## Si(110) slab with H atoms on the remaining surface sites, band of the symmetric C-H stretch of CH3 bonded to Si (one mode per cell) at the reacting site after the step SiH3CH3(g) → SiH2CH3* + H* (at two bonded surface atoms (bare Si and bare Si)), cell covering 1.3 square nanometres
r2SCAN+rVV10 results
remark: not checked against measurements; the product may have lower forms
per-cell infrared absorption intensity for light polarized normal to the surface: 1.9 km/mol